Computed values

h-BN, H interstitial (H(i)), at the measured lattice, charge 0, spin 1/2, about C3v symmetry, nucleus: B with 1 H at 1.37 Å and 3 N at 1.48 Å, 1.37 Å from the atom with the most spin
functional: DD-PBE0 on HSE06 geometries
remark: this charge is never the stable one
¹¹B isotropic HFCC: -28.3 MHz
¹¹B anisotropic hyperfine constant b (A∥ = a + 2b): 8.91 MHz
nuclear quadrupole coupling constant of ¹¹B: 1.97 MHz
atomic spin population (Voronoi partitioning): 0.023 electrons